wurtzite gallium phosphide (space group P63mc), neutral vacancy on the Ga sublattice, 36-atom simulation cell, -1.5% equibiaxial strain parallel to (0001) by PBE => mean outward NN displacement Δr around the defect -0.184 Å, largest displacement magnitude among host-lattice atoms 0.206 Å
ZrNbC2 (space group R-3m), neutral antisite Nb on the Zr sublattice, 28-atom supercell by r2SCAN => mean outward NN displacement Δr around the defect -0.042 Å, largest displacement magnitude among host-lattice atoms 0.042 Å
TiMoCN (space group P3m1), neutral antisite C on the N sublattice (next to 6 Mo), 32-atom supercell by PBEsol => mean outward NN displacement Δr around the defect -0.030 Å, largest displacement magnitude among host-lattice atoms 0.083 Å
VCoSi (space group F-43m), neutral antisite vanadium on the Co sublattice, 24-atom supercell by PBE => mean outward NN displacement Δr around the defect 0.050 Å, largest displacement magnitude among host-lattice atoms 0.076 Å
wurtzite BP (space group P63mc), neutral P vacancy, 48-atom cell by PBEsol => mean outward NN displacement Δr around the defect 0.077 Å, largest displacement magnitude among host-lattice atoms 0.114 Å
Si4Ge3Sn (space group P3m1), neutral antisite Ge on the Si sublattice (next to 1 Ge and 3 Sn), 32-atom supercell by PBEsol => mean outward NN displacement Δr around the defect 0.032 Å, largest displacement magnitude among host-lattice atoms 0.041 Å
WMo3Se8 (space group P-6m2), neutral vacancy on the Mo sublattice (site 2 of 2), 36-atom supercell by PBE+D3(BJ) => mean outward NN displacement Δr around the defect -0.029 Å, largest displacement magnitude among host-lattice atoms 0.035 Å
SnSi3Ge4 (space group P1), neutral antisite Si on the Ge sublattice (site 6 of 8), 32-atom supercell by PBE => mean outward NN displacement Δr around the defect -0.041 Å, largest displacement magnitude among host-lattice atoms 0.046 Å
Pt8Ge3Si5 (space group Cm), neutral antisite Ge on the Pt sublattice (site 5 of 6), 32-atom supercell by r2SCAN => mean outward NN displacement Δr around the defect 0.058 Å, largest displacement magnitude among host-lattice atoms 0.301 Å
GaAl6As7 (space group Cm), neutral antisite As on the Al sublattice (site 3 of 6), 42-atom supercell by PBE => mean outward NN displacement Δr around the defect 0.137 Å, largest displacement magnitude among host-lattice atoms 0.141 Å
Ge6S3Se2Te (space group P3m1), neutral Te-on-S antisite (site 2 of 3), 36-atom cell by PBEsol => mean outward NN displacement Δr around the defect 0.153 Å, largest displacement magnitude among host-lattice atoms 0.210 Å
HfZrTiN3 (space group I4mm), neutral vacancy on the N sublattice (next to 4 Hf, 1 Ti and 1 Zr), 30-atom supercell by PBE => mean outward NN displacement Δr around the defect 0.045 Å, largest displacement magnitude among host-lattice atoms 0.055 Å
YNbO4 (space group P2/c), neutral Y-on-Nb antisite, 24-atom cell by PBEsol (remark: doubtful: the result may have an error that comes from the set-up or the analysis) => mean outward NN displacement Δr around the defect 0.247 Å
Janus SnSSe, neutral vacancy on the S sublattice, 27-atom supercell by PBE+D3(BJ) => mean outward NN displacement Δr around the defect 0.073 Å, largest displacement magnitude among host-lattice atoms 0.789 Å
InAlO3 (space group R3c), neutral vacancy on the Al sublattice, 40-atom supercell by PBE => mean outward NN displacement Δr around the defect 0.196 Å, largest displacement magnitude among host-lattice atoms 0.295 Å
Pb2SnBr2I4 (space group P3m1), neutral vacancy on the Pb sublattice (next to 3 Br and 3 I), 36-atom supercell by PBE+D3(BJ) => mean outward NN displacement Δr around the defect -0.071 Å, largest displacement magnitude among host-lattice atoms 0.269 Å
layered LiCoO2 (space group R-3m), neutral Co-on-Li antisite, under +2% of biaxial strain in the (0001) plane, 28-atom cell by PBE => mean outward NN displacement Δr around the defect -0.040 Å, largest displacement magnitude among host-lattice atoms 0.055 Å
Ba2ZnO3 (space group C2/c), neutral vacancy on the O sublattice (site 3 of 4), 24-atom supercell by PBEsol => mean outward NN displacement Δr around the defect -0.255 Å, largest displacement magnitude among host-lattice atoms 0.306 Å
TiTaW (space group Imma), neutral antisite W on the Ta sublattice, 36-atom supercell by PBEsol => mean outward NN displacement Δr around the defect -0.011 Å, largest displacement magnitude among host-lattice atoms 0.016 Å
ZnAl2Se4 (space group I-4), neutral Zn-on-Al antisite (site 2 of 2), 35-atom cell by PBE => mean outward NN displacement Δr around the defect 0.052 Å, largest displacement magnitude among host-lattice atoms 0.055 Å
rock-salt zinc oxide, neutral vacancy on the O sublattice, 32-atom supercell by PBE => mean outward NN displacement Δr around the defect -0.058 Å, largest displacement magnitude among host-lattice atoms 0.058 Å
InGa3As4 (space group Amm2), neutral vacancy on the As sublattice (next to 4 Ga), 32-atom supercell by r2SCAN => mean outward NN displacement Δr around the defect 0.004 Å, largest displacement magnitude among host-lattice atoms 0.491 Å
GaAl2N3 (space group P3m1), neutral vacancy on the Al sublattice (site 1 of 4), 48-atom supercell by PBE => mean outward NN displacement Δr around the defect 0.225 Å, largest displacement magnitude among host-lattice atoms 0.227 Å
GaAl2As3 (space group C2/m), neutral As-on-Ga antisite, 30-atom cell by PBEsol => mean outward NN displacement Δr around the defect -0.003 Å, largest displacement magnitude among host-lattice atoms 0.035 Å